DFT results

| formula | case | method | remark | ⟨d⟩ of the stretching bonds [Å] |
|---|---|---|---|---|
| Q³ α-cristobalite SiO2(101) surface (4.9 SiOH nm⁻²) | band of the O-H stretch of OH bonded to Si (2 modes per cell) at the reacting site after the step La-O-H* + HfCl4 → La-O-HfCl3* + HCl (earlier: LaCp3 binds at O-H and loses Cp as CpH, then H2O replaces the grafted group's Cp with OH, releasing CpH (twice)), 1.6 nm² cell | rev-vdW-DF2 | the product may have lower forms | 0.974 |